crystal	symmetry	case	method	remark	result
alpha-ruthenium tetraphosphide (010)	-	7.0 Å thick	HSE06 hybrid DFT	-	E_vac − E_VBM 5.57 eV
SnGe3S2Se2 (11-20)	R3m	7.8 Å thick	r2SCAN meta-GGA	-	E_vac − E_VBM 4.93 eV
Sc3Zr2N4 (10-11)	R-3m	11.0 Å thick	GGA-PBEsol	-	WF 3.65 eV
K2H2AlOF5	Cmcm	Co substituting for Al, 1 in 4	SCAN+rVV10	doubtful: it includes the strain energy of another functional's geometry	ΔE_sub 7.04 eV